{"formula": "amorphous SiO2 with 4.1×10¹⁴ OH/cm²", "case": "dimethylbis(methylcyclopentadienyl)hafnium adsorbed, A = 1.45 nm², P = 10 Pa", "xc": "transition-state theory on HSE06-D3(BJ)//r2SCAN+rVV10", "remark": "not checked against measurements; one patch of a glass that a learned potential made; the slab has a lower form", "log10 of the equilibrium fractional coverage by the intact molecule, ignoring reactions (250 °C)": -2.6}